DFT results

| Formula | Symmetry | Functional | D(E_F) with spin-orbit interaction [per eV per atom] |
|---|---|---|---|
| MoSnSb | No. 70 | r²SCAN | 0.73 |
| LaAlSn2 | P4/mmm | r²SCAN | 0.42 |